Within B3LYP-D4/C-PCM with no outer waters, [TeO(C$_2$H$_3$O$_2$)$_2$(OH)$_3$]⁻ in aqueous solution (octahedral, singlet, ligand bound by 2 carboxyl O; ligand, in any protonation state: acetate) is found to have a O-H bond length of the most positive H of 0.974 Å, a zero-point energy of 380.7 kJ/mol and a coordination number of Te of 6.
The etch step (*N)2SnF2 + HF(g) → (*N)SnF3···*NH (HF adding across the Sn-N back bond; once the site has reacted with 1 HF; Sn in place of the reacting Si atom; the site also has a dative bond to *NH2) on NH$_2$/NH-terminated β-Si$_3$N$_4$(0001) (6.0 NH$_2$/nm², 6.0 NH/nm²) (computational cell spanning 1.50 nm² in the surface plane) was studied in rev-vdW-DF2//r2SCAN+rVV10 (remark: not checked against measurements), where its adsorption energy before reaction (negative if bound) equals -0.81 eV and its reaction energy (from the separated reactants to the product) equals -0.73 eV.
An O atom (bonded to 2 Ga and 1 Zn; 3.34 Å from the defect) at an O vacancy (charge +2; the missing O was bonded to 3 Ga; nearest metals Ga at 1.7 Å, Ga at 2.4 Å, Ga at 2.7 Å, Ga at 2.9 Å and Ga at 3.2 Å) in a-GaZnO (Ga:Zn = 5:1) was studied in r2SCAN meta-GGA (remark: such values missed their lab check; a learned potential made the glass), where its quadrupole coupling C_Q of ¹⁷O equals 4.68 MHz and its field-gradient asymmetry η equals 0.65.
Within DD-r2SCAN + one-dimensional multiphonon theory with HSE06 coupling, the Hf-F pair (Hf$_\text{Si}$–F$_\text{O}$) in α-quartz silicon dioxide (μ$_{tot}$(q = 0) = 1 μB, μ$_{tot}$(q = -1) = 0 μB, q = 0 in a metastable atomic configuration) (remark: one charge is never the lowest (negative U); it has rearranged away from the named sites; one vibration describes it poorly; depends on where the coupling is taken; such values missed their lab check badly, and real capture can be far faster) is found to have a direct multiphonon capture cross-section at 300 K (electron capture at charge 0) of 1.4e-16 cm².
Within DD-PBE0 on HSE06 geometries, the La-In pair (La$_\text{Hf}$–In$_\text{Hf}$) in monoclinic hafnium dioxide (space group P2$_1$/c) (charge -1, spin 1/2, about C1 symmetry, nucleus: Hf with 7 O at 2.03 to 2.31 Å, 2.16 Å from the atom with the most spin) (remark: this charge is never the stable one; the isotropic part lacks core polarization) is found to have an isotropic ¹⁷⁷Hf hyperfine coupling a of -2.18 MHz and an axial ¹⁷⁷Hf hyperfine coupling b (A∥ = a + 2b) of 1.85 MHz.
Within RPBE//r2SCAN+rVV10, the ligand transfer F* + Zn(CH3)2 → CH3* + ZnF(CH3), which hands CH3 to a top In atom (originally bonded to 3 O and 3 F) on fluorinated bixbyite In$_2$O$_3$(111), F areal density 3.4 × 10¹⁴ cm⁻² (simulation cell with a 1.78 nm² cross-section parallel to the surface) (remark: not checked against measurements; the reagent may bind far more strongly at the surface's O) is found to have an adsorption energy before reaction (negative if bound) of 0.39 eV.
The reaction Zr-O + HBr → Zr-Br + H-O of one molecule with one Zr-O bond in glassy ZrO$_2$ (at the bond with the lowest TS energy found) was studied in r2SCAN+rVV10 (remark: barely checked against measurements; a learned potential made the glass; probably about 0.2 eV too low, to judge by coupled cluster on molecules; the search is unsure in glasses with a metal; the molecule may have easier ways to react), where its activation barrier (from the molecule's lowest state beside the bond) equals 0.05 eV.
a freestanding Hf$_{0.5}$Zr$_{0.5}$O$_2$ membrane with (110) faces and 8 cation layers, derived from the monoclinic P21/c polymorph (alternately stacked Hf and Zr planes, 1 × (3 O removed, 2 N put in their place) per side per 38 Å² cell) was studied in r2SCAN+rVV10 (remark: not checked against measurements; the k-mesh can miss a band edge), where its electron affinity (from the bulk band edge, face with the higher vacuum level) equals 1.81 eV and its electron affinity (from the bulk band edge, face with the lower vacuum level) equals 1.49 eV.
Within r2SCAN ΔSCF on HSE06 geometries, an O atom (bonded to 2 Si at 1.59 to 1.60 Å with an angle of 138°; 4.8 Å from the defect's centre; 5.1 Å into the amorphous SiO2 from the interface at the Si face (0001) of 4H-SiC) at an O vacancy (charge 0; 2.3 Å into the amorphous SiO2 from the interface at the C face (000-1) of 4H-SiC) in a stack of SiO$_2$ (nitrided) on SiC (4H polytype, polar planes) (remark: atoms' shifts narrowly missed their lab check; one small model of the interface) is found to have a core-level O 1s binding-energy shift (relative to the mean line inside the amorphous SiO2 without the defect) of -0.20 eV.
Sc,P co-doped antipolar orthorhombic Pbca HfO$_2$ with 3.12% Sc and 3.12% P on the cation sites (0 GPa, Hf$_{30}$ScPO$_{64}$ quasirandom supercell, single configuration) was studied in r2SCAN+rVV10, where its volume per cation site equals 33.01 Å³.
Within HSE06 on r2SCAN geometries, an O atom (bonded to 4 In; 2.39 Å from the defect) at interstitial H (charge -1; as H on metal; nearest metals In at 2.0 Å, In at 2.1 Å, In at 2.1 Å, In at 2.4 Å and In at 4.0 Å) in amorphous In-Ga oxide (In:Ga = 3:1) (remark: such values missed their lab check; a learned potential made the glass; usually not the lowest form at this charge) is found to have a quadrupole coupling C_Q of ¹⁷O of -1.86 MHz.
A substitutional Cl impurity at the C site (Cl$_\text{C}$) in β-carborundum (M$_{tot}$ = 0 μ_B at q = +3, M$_{tot}$ = 1 μ_B at q = +2) was studied in HSE06 hybrid DFT (remark: such values missed their lab check), where its emission width at 0 K (electron capture at charge +3) equals 0.27 eV and its emission width at 0 K (hole capture at charge +2) equals 0.27 eV.